Calculations on tetragonal AlO₈Si₂Ta (#119) with DFT-LDA yield a mean atomic volume of 10 A^3/atom. With DFT (PBE), we obtain for tetragonal Ge₂LaO₆Ta (#123) (remark: doubtful: it includes the strain energy of another functional's geometry) a formation energy from the elements of -1.5 eV per atom. Calculations on rhombohedral AlAsInP (#160) with DFT-LDA yield a mean atomic volume of 24 A^3/atom. With DFT-LDA, we obtain for monoclinic CHf₂N (#5) ((001)-plane biaxial strain: +2.25%, cell clamped out of plane) a D(E) averaged from about 0.4 eV below to about 0.4 eV above EF of 0.245 states/eV per atom. With DFT (PBE), we obtain for tetragonal Cd₂STe (#123) a formation energy from the elements of -0.3 eV per atom. With DFT (PBEsol), we obtain for K2TaNbO6 (P4/mmm) a mean atomic volume of 13 A^3/atom. Calculations on rhombohedral In₂STe₂ (#166) with PBEsol+D3(BJ) yield a mean atomic volume of 25 A^3/atom. With DFT-LDA, we obtain for trigonal Ga₄S₂SeTe (#156) ((0001)-plane biaxial strain: +1.5%, cell clamped out of plane) an E(ε) − E(0) of 4.166 meV per atom and an average in-plane stress (tensile positive) of 1.835 GPa.